Simulation summary

InCu2BSe4 [I-4, no. 82] / SG4 / Debye temperature (elastic) 275.5 K
Au2Ag3 [C2/m] / GGA-PBEsol / Debye temperature (elastic) 207.8 K
KICl2 [R-3m] / GGA-PBEsol / Debye temperature (elastic) 112.2 K
ordered Ga2Si0.5Ge0.5Se [I-4, no. 82] / PET-MAD-S 1.6+D3(BJ) (machine-learned potential) / Debye temperature (elastic) 300.2 K
Zn2Au3CdMg2 [Immm, no. 71] / GGA-PBEsol / Debye temperature (elastic) 215.4 K
Tl2Li3Br5 [C2/m, no. 12] / PET-MAD-S 1.6 (machine-learned potential) / Debye temperature (elastic) 146.1 K
Mo2InTlO8 [P-3m1, no. 164] / GGA-PBEsol / Debye temperature (elastic) 222.5 K
Sn2AgMg [P4/mmm, no. 123] / GGA-PBEsol / Debye temperature (elastic) 161.6 K
Pd3Ru3Ge2Si [Amm2, no. 38] / GGA-PBEsol / Debye temperature (elastic) 322.5 K
In4Al2NP5 [Pm] / GGA-PBEsol / Debye temperature (elastic) 346.5 K
Ga4LaCa [Imm2, no. 44] / HISS / Debye temperature (elastic) 300.6 K
AuKCsP [P21/m, no. 11] / GGA-PBEsol / Debye temperature (elastic) 135.8 K
TlY2RbTe4 [P-6m2, no. 187] / GGA-PBEsol / Debye temperature (elastic) 180.4 K
Cu3KSe2 [P-3m1, no. 164] / GGA-PBEsol / Debye temperature (elastic) 183.6 K
ordered CsSnBr0.25Cl2.75 [Pm, no. 6] / PET-OMAD-S+D3(BJ) (machine-learned potential) / Debye temperature (elastic) 166.2 K
Ag2CuTa4 [Cmmm, no. 65] / HSE / Debye temperature (elastic) 301.4 K
ordered Cd0.75Hg0.25S0.25Te0.75 [P3m1, no. 156] / SOGGA11 / Debye temperature (elastic) 152.0 K
CuIn3P2S2 [P-4m2] / HSE / Debye temperature (elastic) 296.8 K
ZnAu3 [P4/mmm, no. 123] / vdW-DF-cx / Debye temperature (elastic) 132.4 K
Ni4GaAlSn2 [Pmmm] / GGA-PBEsol / Debye temperature (elastic) 307.5 K
baddeleyite (ZrO2) / PET-OMAD-S (machine-learned potential) / Debye temperature (elastic) 561.5 K
MgLiFrTeSe [C2221, no. 20] / GGA-PBEsol / Debye temperature (elastic) 160.6 K
LaCuSrSe3 [P21/m, no. 11] / GGA-PBEsol / Debye temperature (elastic) 237.2 K
MgAgLa2 [Amm2, no. 38] / HSE / Debye temperature (elastic) 176.9 K